Computed values

gaseous MoO2(NMe2) (name: (dimethylamido)dioxomolybdenum) was studied in binary-encounter-Bethe (BEB) theory on G0W0 levels//ωB97X-D3(BJ) (remark: not checked against measurements), where its k_iz (Maxwellian, T_e = 2 eV) equals 3.9e-16 m³/s, its k_iz (Maxwellian, T_e = 3 eV) equals 3.1e-15 m³/s, its k_iz (Maxwellian, T_e = 5 eV) equals 2e-14 m³/s and its k_iz (Maxwellian, T_e = 10 eV) equals 1.1e-13 m³/s.
C_O defect near the interface between amorphous Al2O3 and the amorphous InGaZnO4 beneath it (1.2 Å into the amorphous InGaZnO4 from interface 1) was studied in r2SCAN (remark: one site in one model; shallow levels aren't counted; includes a wider rearrangement of the stack; its depth differs with its charge), where its q for E_VBM ≤ E_F ≤ E_CBM in a-InGaZnO4 equals 6 e.
Within HSE06 on r²SCAN geometries, an O atom (bonded to 1 In and 2 Ga; 2.69 Å from the defect) at an O vacancy holding one H (charge +1; as H on metal; the missing O was bonded to 2 In, 1 Ga and 1 Zn; nearest metals Ga at 1.8 Å, Zn at 2.3 Å, In at 2.6 Å, In at 2.9 Å and In at 3.1 Å) in amorphous In-Ga-Zn oxide (In:Ga:Zn = 3:1:1) (remark: such values missed their lab check; a learned potential made the glass) is found to have a ¹⁷O quadrupole coupling C_Q (eQV_zz/h) of 5.11 MHz.
nitrogen interstitial in the subsurface region of Ru(10-10) (the most weakly bound atom of an adsorbed layer of 10.1 N atoms/nm² (7 per cell), with the others left on the surface, most stable site up to 2.15 Å deep) was studied in rev-vdW-DF2 (remark: this method missed its lab check on pure metals; metastable, as a structure with another adatom moved lies lower; reference state: metastable, as a structure with two adatoms bonded lies lower), where its relative energy (on-surface nitrogen taken as zero) equals 0.50 eV.
Within PBEsol on r²SCAN+rVV10 geometries, a shorted capacitor of wurtzite Al0.67Sc0.33N (0001) on Pt(111) and under Hf-ended HfN(111) (8 cation planes thick, ordered alloy with zigzag chains of the rarer cation, fcc Pt and rock-salt HfN strained to fit the film, abrupt single-domain model) (remark: not checked against measurements; a band edge may be pinned at the Fermi level) is found to have a difference in average electron barrier height of the two interfaces (polarization up minus down) of -0.55 eV.
Cl on C's site next to P on Si's site in 4H-SiC in P63mc (in its lowest form at each charge) was studied in HSE06 (remark: not checked against measurements), where its change in defect formation energy at -1.5% volumetric strain under hydrostatic deformation, charge state 0 equals 267 meV, its change in defect formation energy at +1.5% volumetric strain under hydrostatic deformation, charge state 0 equals -265 meV, its E_form(ε_biax = -2%) − E_form(ε_biax = 0), (001) plane, q = 0 equals 476 meV, its E_form(ε_biax = +2%) − E_form(ε_biax = 0), (001) plane, q = 0 equals -568 meV, its formation energy at -1% strain under [100] uniaxial stress relative to the unstrained crystal, charge state 0, energetically most favourable orientation equals 65 meV and its formation energy at +1% strain under [100] uniaxial stress relative to the unstrained crystal, charge state 0, energetically most favourable orientation equals -129 meV.
Within HSE06 on r²SCAN+rVV10 geometries, a bilayer of GaSe-type Ga2SeTe (Se-Ga-Ga-Te from the bottom) on SnSe2 in AbC AccA stacking (sites lettered from the bottom, anions in capitals, strained to a common lattice) (remark: not checked against measurements) is found to have a calculated E_gap of 0.62 eV.
A chromium atom occupying a gallium lattice site (Cr_Ga) in GaP (charge -2, spin 5/2, about Td symmetry, nucleus: P with 4 Ga at 2.35 to 2.37 Å, 5.97 Å from the atom with the most spin, mean of 12 alike) was studied in DD-PBE0 on HSE06 geometries, where its net spin within the atom's Voronoi cell equals 0.013 electrons.
Within PBEsol ΔSCF on r²SCAN+rVV10 geometries, a Co atom (bonded to 7 C, and to 2 Co of the surface) of intact adsorbed CoCp(CO)2 on pristine Co(0001) (coverage 1.19 per nm²) (remark: its lab check passed, but had no case like this; less sure for a transition metal in a compound) is found to have a Co 2p3/2 BE shift from the substrate signal of 0.79 eV.
Within RPBE on r²SCAN geometries, Y in solid solution in MoC in P-6m2, No. 187 (rich limits set by the pure elements or spontaneous vacancies, ignoring other compounds) (remark: the same calculation in r2SCAN missed its lab check) is found to have an equilibrium E_a for Mo-vacancy-assisted diffusion from the ground-state site, Mo-rich of 7.79 eV and an equilibrium activation energy for diffusion by the Mo vacancy mechanism, relative to its most stable site (C-rich limit) of 7.43 eV.
Within r²SCAN+rVV10, the reaction Te-O + H2O → Te-OH + H-O of one molecule with one Te-O bond in amorphous TeO2 (at one 2.02 Å bond picked as typical, with the attacked Te bonded to 4 O, and the leaving O to 2 Te at an angle of 119° to the bond) (remark: a learned potential made the glass; the attacked bond doesn't fully break) is found to have a calculated E_LUMO − E_HOMO at Γ for the TS cell of 3.07 eV and a calculated supercell band gap at Γ in the product state of 3.10 eV.
Within r²SCAN ΔSCF on r²SCAN+rVV10 geometries, a B atom (bonded to 3 F, and to O of the surface) of intact adsorbed BF3 on hydroxylated monoclinic ZrO2(-111), with 4.5 bridging OH per nm² (coverage 0.75 per nm²) (remark: not checked against measurements; a bond of the surface opens) is found to have a B 1s BE shift from B with 3 bonded F neighbors in BF3 vapor of -3.84 eV, a ΔBE_initial(B 1s) vs. B bonded to 3 F in BF3(g) of -1.13 eV and a screening term in ΔE_B(B 1s) relative to B bound to 3 F in BF3(g) of -2.71 eV.
Within r²SCAN+rVV10//rev-vdW-DF2, the reaction Cu(iPr-amd)* → Cu(CH3CH(CH3)NC(CH2)NCH(CH3)CH3)* + H* on Al/Cu-terminated η2-CuAl(001) (axes b < c < a) (iPr-amd: N,N'-diisopropylacetamidinate) (remark: this method puts whole depositions too far uphill) is found to have a reaction energy E_rxn, non-interacting separate adsorbates of 0.27 eV.
Within PBEsol ΔSCF on r²SCAN+rVV10 geometries, a C atom (in CH3; bonded to 3 H, and to Ti of the surface) of the adsorbed product of the step AlMe3 → AlMe2* + Me* on clean TiN(100) (coverage 0.86 per nm²) (remark: its lab check passed, but had no case like this; the program warned about the relaxation's electronic state; the product may have lower forms) is found to have a binding energy of the C 1s photoemission line (zero at the Fermi level, calibrated using one measured line) of 283.06 eV.
An O atom (of a hydroxyl; neighbours Ga at 1.83 Å (which has 4 O), Ga at 1.92 Å (5 O); H at 1.013 Å; 1.01 Å from the defect) at interstitial H (charge +1; as a hydroxyl; nearest metals Zn at 2.5 Å, Ga at 2.5 Å, Ga at 2.5 Å, Ga at 2.6 Å and Zn at 2.8 Å) in amorphous oxide of Ga and Zn in the atomic ratio 1:1 was studied in r2SCAN (remark: not checked against measurements; a learned potential made the glass; includes a lasting rearrangement of the glass; without the cell's charged background, about 0.2 eV higher per unit of positive charge; with the core hole its sign may differ), where its initial-state O 1s core-level shift (CLS) from the mean O binding energy in the defect-free film equals 0.62 eV and its change in the atom's initial-state O 1s binding energy on introducing the defect equals 0.48 eV.
A C atom (in C9H17N2O3Ti; bonded to H and 2 C; C-C 1.34 to 1.49 Å) of the adsorbed product of the step O-Ti(C5H5)(NMe2)2* + O3 → O-Ti(NMe2)2(C5H5O3)* (earlier: TiCp(NMe2)3 binds at O-H and loses NMe2 as HNMe2) on α-cristobalite SiO2(101) with 4.9 single silanols per nm² (coverage 0.61 per nm²) was studied in r²SCAN+rVV10 (remark: the product may have lower forms), where its internuclear distance of the carbon-hydrogen bond equals 1.08 Å and its height above the topmost non-hydrogen atom of the adsorbate-free surface equals 2.9 Å.
Within r²SCAN+rVV10 with PBEsol's Born charges and ε∞, perovskite BaZrO3 with 1 In for Zr and 1 interstitial H in 8 formula units (lowest arrangement found, stress-free, space group Pm, pseudocubic axes a ≤ b ≤ c, single domain at 0 K and fixed strain) (remark: not checked against measurements) is found to have a relative permittivity ε_r in the b direction from the D–E chord between ±1 MV/cm of 45.7, a polarisation response to a 1 MV/cm field along b, in the less polarisable sense of 3.94 μC/cm2, a stored energy density U under an electric field of 1 MV/cm in the less polarizable sense along b of 1.95 J/cm³, an induced polarization along b at 1 MV/cm for the field polarity with the larger response of 3.97 μC/cm2 and an energy stored per unit volume in a 1 MV/cm field along the softer of the ±b directions of 1.98 J/cm³.
Within TASK on r²SCAN geometries, oxygen-doped silicon (Fd-3m) with a substitutional dopant concentration of 7.7×10²⁰ cm⁻³ (1.56 at.%) (periodic array of neutral dopants, at the undoped r2SCAN lattice, site symmetry mm2, no spin-orbit coupling) (remark: not checked against measurements; one dopant per cell can't show mixed charge states) is found to have a no. of free carriers per dopant (host conduction or valence band) of 0.00.
An O atom (bonded to 2 In and 2 Zn; 3.60 Å from the defect) at an O vacancy holding one H (charge +1; as H on metal; the missing O was bonded to 3 In and 1 Zn; nearest metals In at 2.0 Å, In at 2.1 Å, Zn at 2.5 Å, In at 2.6 Å and Zn at 3.2 Å) in a-InGaZnO (In:Ga:Zn = 2:1:3) was studied in r2SCAN (remark: such values missed their lab check; a learned potential made the glass), where its ¹⁷O quadrupole coupling C_Q (eQV_zz/h) equals -1.51 MHz and its EFG tensor asymmetry equals 0.53.
the reaction CH3OH* → CH3O* + H* on Mo(321) precovered with 6.3 Br per nm² (1.11 nm² cell) was studied in rev-vdW-DF2 (remark: this method missed its lab check on clean surfaces' barriers), where its barrier height from the adsorbed reactant to the transition state equals 0.31 eV, its reverse barrier referenced to the products adsorbed separately equals 1.68 eV and its ΔE_TS relative to the clean surface (gas-phase reference for both) equals 0.28 eV.
Al(CH3)2Cl_ad → Al(CH3)Cl_ad + CH3_ad on F-precovered RuAl(100) (Al-term., 13.0 F_ad/nm²) (1.07 nm² cell) was studied in r²SCAN+rVV10//rev-vdW-DF2 (remark: the same calculation in rev-vdW-DF2 missed its lab check on clean surfaces' barriers; the surface itself rearranges; the layer rearranges into a higher form than its reference, and a lower one may exist; an adsorbed state may be short-lived; the barrier may be too high, as the path starts above the reactants' lowest state), where its barrier height from the adsorbed reactant to the transition state equals 0.91 eV.
Within ωB97M-V//ωB97X-D3(BJ), the gas-phase ligand exchange Ru(C2H5)Cp(CO)2 + SiH2I2 → RuCpI(CO)2 + SiH2ICH2CH3 (remark: not checked against measurements) is found to have a ΔH_rxn at 298 K of -78.1 kJ mol⁻¹, a Gibbs free energy change for the reaction at 100 °C and 1 bar of -82.0 kJ mol⁻¹, a Gibbs free energy change for the reaction at 200 °C and 1 bar of -82.8 kJ mol⁻¹, a Gibbs free energy change for the reaction at 300 °C and 1 bar of -83.6 kJ mol⁻¹ and a Gibbs free energy change for the reaction at 400 °C and 1 bar of -84.4 kJ mol⁻¹.
An ordered monolayer of the phosphonic acid C4H11O3P (R-PO(OH)2 → RPO3* + H2, R = butyl) on pristine Rh(111) (4.02 molecules per nm², 1 per cell) was studied in rev-vdW-DF2 (remark: this kind of calculation missed its lab check; such changes were mostly too negative), where its coating-induced work function change equals -1.06 eV.
the gas-phase dissociative ionization e⁻ + GeMe2(CF3) → GeMe(CF3) + CH3⁺ + 2 e⁻ was studied in CCSD(T)//ωB97X-D3(BJ) (remark: not checked against measurements), where its thermochemical threshold at 0 K equals 11.86 eV.
Ga replacing Si near the interface of Si3N4 on the polar Al0.25Ga0.75N surfaces (5.0 Å into the amorphous Si3N4 from interface 2, the N face, (000-1), of Al0.25Ga0.75N against Si3N4, at a site bonded to 4 N) was studied in HSE06 (remark: one site in one model; this method missed its lab check; includes rebonding), where its defect level above the Al0.25Ga0.75N VBM for a change of charge from 0 to -1 with atoms frozen in the initial-state geometry equals 3.66 eV, its reorganization energy in the final charge state, q = 0 → -1 equals 1.33 eV and its ΔQ = (Σ m_i ΔR_i²)^½ between charge states 0 and -1 equals 8.9 amu^½ Å.
Within PBEsol on r²SCAN geometries, Be in solid solution in MoN in Pnma, No. 62 (rich limits set by the pure elements or spontaneous vacancies, ignoring other compounds) (remark: the same calculation in r2SCAN missed its lab check; the perfect host can distort, which makes this less sure; this route is in doubt) is found to have an equilibrium E_a for Mo-vacancy-assisted diffusion from the ground-state site, Mo-rich of 3.31 eV and an equilibrium activation energy for diffusion by the Mo vacancy mechanism, relative to its most stable site (N-rich limit) of 2.24 eV.
Within PW6B95-D3(BJ)//ωB97X-D3(BJ), the gas-phase abstraction Ti(N(CH3)2)2Cl2 + CH3 → Ti(N(CH3)2)2Cl + CH3Cl (remark: the same calculation in ωB97M-V missed its lab check on transition metals' reaction enthalpies) is found to have a ΔH_rxn at 298 K of 75.5 kJ mol⁻¹.
Within HSE06, a rhodium atom occupying a hafnium lattice site (Rh_Hf) in baddeleyite-type HfO2 (charge -2, spin 1/2, about C1 symmetry, nucleus: O with 2 Hf at 2.00 to 2.09 Å and 1 Rh at 2.12 Å, 2.12 Å from the atom with the most spin) is found to have a smallest-magnitude principal value of the ¹⁷O hyperfine tensor of -17.2 MHz, an intermediate-magnitude principal value of the ¹⁷O hyperfine tensor of -17.3 MHz, a ¹⁷O principal hyperfine coupling constant (largest in magnitude) of -24.0 MHz and a core-polarisation term of the isotropic ¹⁷O HFCC of 0.95 MHz.
An O atom (of a hydroxyl; neighbours In at 2.07 Å (which has 5 O), In at 2.15 Å (6 O); H at 0.989 Å; 0.99 Å from the defect) at interstitial H (charge +1; as a hydroxyl; nearest metals Zn at 2.4 Å, In at 2.6 Å, In at 2.7 Å, In at 2.7 Å and Zn at 3.0 Å) in amorphous oxide of In and Zn in the atomic ratio 2:1 (1 eV broadening, energy scale calibrated to ZnO's measured peak) was studied in r²SCAN with half a core hole (remark: such values missed their lab check; a learned potential made the glass; includes a lasting rearrangement of the glass), where its oxygen K-edge photoabsorption onset (defined by σ reaching 0.25 Mb) equals 533.63 eV, its O K-edge absorption centroid position in the 528–548 eV window equals 539.87 eV, its O K-edge XAS peak position (1st of 2 peaks) equals 535.4 eV and its O K-edge absorption peak energy (2nd of 2 peaks) equals 539.6 eV.
Within HSE06, the iron interstitial (Fe_i) in rutile MgF2 in P42/mnm, No. 136 (remark: the guest may have taken a host atom's site) is found to have a distance between Fe and its nearest neighbor F in the -1 charge state of 2.12 Å.
Cr(CO)5⁻ formation through loss of neutral NH3 in DEA to gaseous Cr(CO)5(NH3) was studied in r²SCAN-D4//ωB97X-D3(BJ) (remark: not checked against measurements), where its thermochemical threshold at 0 K equals -1.13 eV.
Within PBEsol on HSE06 geometries, a Ge dangling bond (backed by two Si and one Ge) (charge -1; 0.9 Å into the Si0.25Ge0.75 from the interface; nearest its centre are Ge at 0.0 Å, Si at 2.4 Å and Si at 2.5 Å) in a stack of SiO2 on unstrained Si0.25Ge0.75(001) (remark: atoms' shifts narrowly missed their lab check; one small model of the interface; the alloy is an ordered stand-in) is found to have a defect-induced initial-state ΔE_B(O 1s) for one atom at a distance of 4.1 Å from the defect center of -0.28 eV, a defect-induced initial-state ΔE_B(Ge 2p) for one atom at a distance of 4.1 Å from the defect center of -0.29 eV and an initial-state contribution to the defect-induced Si 2p binding-energy shift ΔE_B, averaged over 2 atoms at a distance of 4.2 Å from the defect center of -0.30 eV.